First-principles data

crystal; symmetry; case; functional; remark; result
Au1 In1 Pd4; No. 12; (010)-oriented surface, 3.9 Å thin film; r²SCAN+SOC; -; density of states within about 0.2 eV of the Fermi level 0.685 states/eV per atom
MgLa2GeO6; R-3; Al substituting for Ge, 1 in 4; r²SCAN+D3(BJ)-ATM; -; substitution energy -1.3 eV
Ir4 La2 Si3 V1; No. 115; Ge_Si (5-fold site), 1 of 9 replaced; r2SCAN; -; "density of states within about 0.4 eV of the Fermi level 0.578 states/eV per atom; spin polarisation near the Fermi level -6.78 %; largest spin moment on one atom 0.955 μB"
Cd4 Fe1 O1 Se4; No. 82; (100)-oriented surface, 9.1 Å thin film; PBEsol+DMFT; -; "largest lasting moment of a d shell in the paramagnet 3.388 μB; largest instantaneous moment of a d shell 3.449 μB"
Ba3MgTaNbO9; P3m1; neutral Ba interstitial, 30-atom cell, from the pure elements; r2SCAN; -; formation energy 8.4 eV
Al1 Ba3 O9 Sn2; No. 164; V_Ba^{0} (site 1 of 2), simulation box of 30 atoms; r2SCAN; -; density of states within about 0.4 eV of the Fermi level 0.746 states/eV per atom
Ba2MnS3; Pnma; neutral H interstitial, 48-atom cell, from the pure elements; mBEEF; "not the ground state; doubtful: it includes the strain energy of another functional's geometry"; formation energy 1.9 eV
Sn1 Ti3; No. 223; In_Sn, 1 of 8 replaced; HSE06; -; density of states within about 0.4 eV of the Fermi level 1.096 states/eV per atom
Al1 Cu2 Hf1; No. 194; Si_Al, 1 of 8 replaced; vdW-DF3-opt1; -; density of states within about 0.4 eV of the Fermi level 0.356 states/eV per atom
Pt2 S1 Se3; No. 8; two-dimensional (2D) nanosheet, number of layers: 2; rVV10; -; cleavage energy 0.5 J/m²
Ge1 Ni1 Si1 Zr2; No. 12; -; r2SCAN; -; volume 16 Å³ per atom
Ge1 Hf3 O8; No. 10; V_Hf^{0} (site 2 of 2), simulation box of 24 atoms; HSE06; -; "calculated widest gap near the Fermi level 1.720 eV; calculated gap between filled and empty levels 1.659 eV; net spin moment of the cell 4 μB; largest spin moment on one atom 0.672 μB"
Ag1 Cu1 Sc1 Y1; No. 99; (110)-oriented surface, 11.9 Å thin film; r2SCAN; -; surface energy 1.2 J/m²
Ga8 S3 Se4 Te1; No. 156; Ga_Se^{0} (site 2 of 4), simulation box of 48 atoms; r²SCAN+D3(BJ); doubtful; net spin moment of the cell 0.963 μB
A15 Nb3Si; No. 223; Au_Si, 1 of 8 replaced; r²SCAN+SOC; -; substitution energy 0.9 eV
Ag3 Cr1 Se4; No. 215; -; BEEF-vdW; -; "density of states within about 0.4 eV of the Fermi level 0.584 states/eV per atom; spin polarisation near the Fermi level 42.07 %; largest spin moment on one atom 1.850 μB"
Cr1 Ir4; No. 87; (001)-oriented surface, 3.8 Å thin film; MACE-MPA-0 (machine-learned potential); -; surface energy 2.5 J/m²
B4 Ti3; No. 71; -; r2SCAN; -; density of states within about 0.2 eV of the Fermi level 0.311 states/eV per atom
Ag4 Ga4 I1 Mg4 Se11; No. 8; -; r2SCAN; -; "lattice constant a 11.83 Å; lattice constant b 8.625 Å; lattice constant c 13.74 Å"
Nb3Co; Pm-3n; neutral Co vacancy, 32-atom cell, Nb-rich; r2SCAN; -; formation energy 3.3 eV
Nb1 S1 Se5 Sn2; No. 8; -; HISS; -; density of states within about 0.4 eV of the Fermi level 0.142 states/eV per atom
Ni3 Rb2 S4; No. 69; -; r2SCAN; -; volume 22 Å³ per atom
LaYRu2Zn; Imm2; -; BEEF-vdW; -; density of states within about 0.4 eV of the Fermi level 0.817 states/eV per atom
MgIrCuAl; F-43m; neutral Al vacancy, 32-atom cell, from the pure elements; PET-MAD-S 1.6 (machine-learned potential); -; formation energy 3.1 eV